Computed values

When cubic Ni-Cu compound NiCu7 (Fm-3m, cubic) is calculated with r²SCAN, the cell volume per atom is 11.2 Å3/atom. When the hexagonal Zr-Ni-Ga compound Zr6NiGa2(11-20) surface (P-62m, hexagonal) is calculated with r²SCAN, the specific surface energy is 1.73 J/m². We ran B3LYP on Mg2CdZnO4 (I-42m) and found that its cell volume per atom is 13.1 Å3/atom. We ran phonons alone in r2SCAN, at 300 K on V5GeSi2 (I4/mcm) and found that its conduction-electron mean free path at room temperature calculated with r2SCAN plus any correction for spin-orbit interaction is 3.8 nm and its intrinsic (phonon-limited) resistivity ρe-ph at room temperature (r²SCAN plus SOC correction, if any) is 43.85 μΩ-cm. We ran r2SCAN with independent particles and HSE06's gap, at 1550 nm on CuAl3As2Se2 (P-4m2) (gap: HSE06, wavelength: 1550, thickness: 500) and found that its refractive index n at 1550 nm (below the direct band gap) is 2.68 and its optical birefringence at λ = 1550 nm (provided ħω is below the direct bandgap) is 0.040. When a (01-18) slab of rhombohedral sodium scandium selenide (NaSc3Se4) (R-3m, rhombohedral) is calculated with r²SCAN, the vacuum work function is 3.16 eV. We ran r2SCAN+rVV10, for the best-conducting or the mean polarisation on Cu3SiTe4 (I-42m) (remark: above a zero of ε1 at 1.22 eV that is too damped to count) and found that its lowest plasmon energy (best-conducting or mean polarization) is 16.11 eV. When GaGeTe (R-3m) (temperature: 300) is calculated with HSE06+D3, the lattice thermal conductivity along the c axis at room temperature (BTE, HSE06) is 3.42 W/m-K. We ran r2SCAN+rVV10 on a (11-20) slab of rhombohedral bismuth scandium telluride (BiScTe3) (R3m, rhombohedral) and found that its specific surface energy is 0.67 J/m². When the orthorhombic Cd2ZnTe2S(010) surface (Cmc2_1, orthorhombic) is calculated with r2SCAN+rVV10, the specific surface energy is 0.41 J/m². When tetragonal zirconium oxide (P4_2/nmc, tetragonal) is calculated with HSE, the formation energy is -3.57 eV per atom. When ZrO2 (phase not stated) is measured, the formation enthalpy is -1090 kJ/mol. We ran r²SCAN on the monoclinic IrGeAs(100) surface (P2_1/c, monoclinic) and found that its vacuum work function is 4.72 eV. We ran r²SCAN on tetragonal scandium technetium germanide (Sc2TcGe2) (P4/mbm, tetragonal) and found that its cell volume per atom is 17.4 Å3/atom. When wurtzstannite Cu2HgGeS4 (temperature: 300) is calculated with Boltzmann equation in r2SCAN, the κl,avg (300 K, phonon BTE, r2SCAN) is 1.66 W/m-K, the r2SCAN BTE phonon thermal conductivity κph in the direction of poorest heat conduction at room temperature is 1.48 W/m-K, the anisotropy factor κ_lat(max)/κ_lat(min) at room temperature from the BTE with the r2SCAN meta-GGA is 1.32, the average phonon linewidth-to-frequency ratio at room temperature from the Boltzmann transport equation with r2SCAN is 3.30 % and the wave-like tunneling fraction of the lattice thermal conductivity at room temperature from the Boltzmann transport equation with r2SCAN is 8.00 %. When trigonal Cu-Al compound Cu2Al3 (P-3m1, trigonal) is calculated with r2SCAN, Reuss's bound at 300 K, the bulk modulus in the Reuss approximation at room temperature from the r2SCAN meta-GGA is 109.7 GPa. When the tetragonal Ag2HgSiTe4(101) surface (I-4, tetragonal) is calculated with r2SCAN+rVV10, the specific surface energy is 0.34 J/m². When hexagonal scandium manganese germanide (ScMn6Ge6) (P6/mmm, hexagonal) is calculated with r2SCAN+DMFT at 600 K with a fixed double counting, the sensitivity of the electrical resistivity to a factor-of-ten decrease in the assumed scattering rate is 6 %, the thermoelectric power factor S²σ of the paramagnetic phase at 600 K from DMFT is 0.1 μW/(cm K²) and the paramagnetic DMFT electronic thermal conductivity at 600 K is 8.6 W/m-K. We ran GGA-PBEsol on hexagonal lanthanum nickel phosphide (La2NiP2) (P6_3/mmc, hexagonal) and found that its formation energy is -1.33 eV per atom. We ran r2SCAN+rVV10 on chalcopyrite zinc tin diphosphide (I-42d, tetragonal) and found that its largest principal value of the r2SCAN BTE lattice thermal conductivity tensor at room temperature is 41.11 W/m-K. When beta-dimagnesium silicate (temperature: 300) is calculated with Boltzmann equation in the hybrid HSE06, the average lattice thermal conductivity at room temperature from the Boltzmann transport equation (HSE06) is 18.14 W/m-K, the LTC in the most thermally resistive direction at room temperature from the phonon Boltzmann equation at the HSE06 level is 15.72 W/m-K, the lattice thermal conductivity anisotropy ratio κ_max/κ_min at room temperature (BTE, HSE06) is 1.41, the mean frequency-normalised phonon linewidth at room temperature from HSE06 Boltzmann transport is 0.87 % and the coherence (tunnelling) conductivity normalised to total κL at room temperature (HSE06 + BTE) is 4.79 %. In experiments on Mg2SiO4 (forsterite, Pnma), the thermal conductivity is 5.573 W/(m K). When rhombohedral BiFeO3 (R3c) is calculated with HSE, the calculated band-gap energy is 3.55 eV. We ran r²SCAN on rhombohedral PbTi(BO3)2 (R-3, rhombohedral) and found that its calculated Kane energy at the minimum direct band gap is 0.00 eV. We ran r2SCAN+rVV10 on Ti3GaO (Pm-3m) and found that its cell volume per atom is 13.7 Å3/atom. When Ag2AlBSe4 (I-4) is calculated with r²SCAN, the calculated band-gap energy is 1.80 eV.